Simulation summary

crystal  symmetry  system  theory  remark  result
diamond cubic Si  Fd-3m  In on Si's site next to interstitial O, charge +1, Cs symmetry, local vibrational mode: the highest of 2, an asymmetric Si-O-Si stretch  DFT (r2SCAN)  the structure may be metastable in r2SCAN  ν$_{harm}$(¹⁸O) − ν$_{harm}$(¹⁶O) for isotopic substitution of the defect O -42.0 cm^-1; ²⁸Si→³⁰Si isotope shift of the harmonic frequency for one Si atom 1.63 Å from the defect's O -5.7 cm^-1
zinc-blende InP  F-43m  P on In's site next to Si on In's site, charge +1, Cs symmetry, local vibrational mode: the 8th highest of 10 found about its light atoms, in a phonon gap  DFT (r2SCAN)  its lab check passed, but had no case like this; the defect has a further local mode, which wasn't calculated; further local modes may be missing  harmonic vibrational frequency shift on substituting ³⁰Si for the defect's ²⁸Si -2.0 cm^-1
alpha-quartz SiO2  P3221  interstitial N, charge -1, C1 symmetry, local vibrational mode: the only one, mainly a stretch of O-N, in a phonon gap  DFT (r2SCAN)  its lab check passed, but had no case like this  harmonic ¹⁴N → ¹⁵N isotope shift for the defect N atom -17.0 cm^-1; ¹⁶O → ¹⁸O isotope shift of the harmonic frequency for an O atom 1.46 Å from the defect N atom -20.5 cm^-1
rutile tin(IV) oxide  P4$_{2}$/mnm  vacancy–H complex (V$_\text{O}$–H$_\text{i}$), charge +1, C2v symmetry, local vibrational mode: the highest of 3  DFT (r2SCAN)  the H fills the vacancy  harmonic frequency shift on replacing the defect's hydrogen with deuterium -271.6 cm^-1; harmonic H/D frequency ratio with the defect's H replaced by D 1.334; ¹⁶O → ¹⁸O isotope shift of the harmonic frequency for an O atom 2.56 Å from the defect H atom -2.0 cm^-1